Simulation summary

Calculations on Dy2CuS (Cmcm) with r2SCAN meta-GGA yield a ΔE_f of -1.3 eV per atom.